DFT results

[r2SCAN with HSE06 band edges] orthorhombic ZnSn2O5 (No. 63), Cl_O, 4c site (0, 0.78, 0.25), most favorable growth conditions for this defect: formation energy (EF = Eg/2) = 0.00 eV
[r2SCAN with HSE06 band edges] α-La2W2O9, W_La, 2i, frac. coords. 0.12 0.41 0.27, growth conditions minimizing the defect's E_form: formation energy (EF = Eg/2) = -0.69 eV
[r2SCAN with HSE06 band edges] Ba2TiO4 (P21/c), La on Ba's site, site 4e at 0.03 -0.0 0.3, in the growth that favours it most: formation energy (EF = Eg/2) = -1.08 eV
[r2SCAN with HSE06 band edges] KIO4 (I41/a), interstitial K, in equilibrium with the phases into which the crystal would decompose (remark: further charges may be stable): formation energy (EF = Eg/2) = 0.82 eV
[r2SCAN with HSE06 band edges] orthorhombic Ti3O3N2 (No. 63), O_N, in equilibrium with the competing phases the host would decompose into (remark: further charges may be stable): formation energy (EF = Eg/2) = -0.80 eV
[r2SCAN with HSE06 band edges] orthorhombic ZnInAlO4 (No. 63), Mg_In, in the growth limit that most favours this defect (remark: further charges may be stable): formation energy (EF = Eg/2) = 0.78 eV
[r2SCAN+rVV10 with HSE06 band edges] C6H5Cu2N5 (P21/c), H vacancy, site 4e at 0.15 0.18 0.44, in equilibrium with the phases into which the crystal would decompose: formation energy (EF = Eg/2) = 1.51 eV
[r2SCAN with HSE06 band edges] triclinic ZnGa3ON3 (No. 1), Mn_Zn, 1a position, fractional coordinates 0.49, 0.5, 0.5, equilibrated with the crystal's decomposition phases: formation energy (EF = Eg/2) = 0.41 eV
[r2SCAN with HSE06 band edges] monoclinic stannic selenite (No. 14), Al_Sn, in the growth limit that most favours this defect (remark: further charges may be stable): formation energy (EF = Eg/2) = 0.23 eV
[r2SCAN+rVV10 with HSE06 band edges] cinnabar (HgS) (P3221), S vacancy, in the growth that favours it most (remark: further charges may be stable): formation energy (EF = Eg/2) = 0.84 eV
[r2SCAN with HSE06 band edges] ZrSi2O6 (C2/c), Cl on O's site, site 8f at 0.14 0.26 0.21, in the growth that favours it most (remark: further charges may be stable): formation energy (EF = Eg/2) = 0.47 eV
[r2SCAN with HSE06 band edges] tetragonal BaAgSF (No. 129), K_Ba, in the growth limit that most favours this defect: formation energy (EF = Eg/2) = -0.16 eV
[r2SCAN with HSE06 band edges] Hf7TiO16 (P1), Dy on Hf's site, site 1a at 0.97 0.99 0.49, in the growth that favours it most: formation energy (EF = Eg/2) = 0.38 eV
[r2SCAN with HSE06 band edges] orthorhombic calcium zirconium trioxide, Ca_i, in the growth limit that most favours this defect: formation energy (EF = Eg/2) = 0.98 eV
[r2SCAN with HSE06 band edges] monoclinic lanthanum orthovanadate, Cr_V, in the growth limit that most favours this defect: formation energy (EF = Eg/2) = -0.29 eV
[r2SCAN with HSE06 band edges] magnesium monoxide, Sc_Mg, in the growth limit that most favours this defect (remark: further charges may be stable): formation energy (EF = Eg/2) = -0.93 eV
[r2SCAN with HSE06 band edges] BaBi2O6 (P-31m), interstitial Bi, in equilibrium with the phases into which the crystal would decompose: formation energy (EF = Eg/2) = -0.01 eV
[r2SCAN with HSE06 band edges] Gd2S3-type yttrium(III) oxide (No. 62), Y_i, in the growth limit that most favours this defect (remark: further charges may be stable): formation energy (EF = Eg/2) = 1.22 eV
[r2SCAN with HSE06 band edges] tetragonal ordered Sr0.8Ca0.2O (No. 87), Ca_i, in the growth limit that most favours this defect (remark: further charges may be stable): formation energy (EF = Eg/2) = 2.13 eV
[r2SCAN with HSE06 band edges] orthorhombic Zn2SnSiN4 (No. 31), P_Si, in equilibrium with the competing phases the host would decompose into: formation energy (EF = Eg/2) = -0.08 eV
[r2SCAN with HSE06 band edges] inverse spinel dizinc stannate (No. 74), Al_Sn, in the growth limit that most favours this defect (remark: further charges may be stable): formation energy (EF = Eg/2) = 1.29 eV
[r2SCAN with HSE06 band edges] Ca4SiN4 (P21/c), Si vacancy, in the growth that favours it most: formation energy (EF = Eg/2) = 4.13 eV
[r2SCAN with HSE06 band edges] double perovskite Ba2MgWO6 (Fm-3m), La on Ba's site, in the growth that favours it most (remark: further charges may be stable): formation energy (EF = Eg/2) = -1.12 eV
[r2SCAN with HSE06 band edges] tetragonal MgZrN2 (No. 141), Nb_Zr, in the growth limit that most favours this defect: formation energy (EF = Eg/2) = -0.58 eV